Computed values

Within r2SCAN with semicore states, an O atom (bonded to 1 In and 1 Ga at 1.77 to 2.01 Å) in a-InGaZnO4 (cooling rate 3 K/ps) (defect-free, melt-quenched sample 7) (remark: such values missed their lab check; a learned potential made the glass) is found to have a C_Q (e²qQ/h) of ¹⁷O of 4.91 MHz.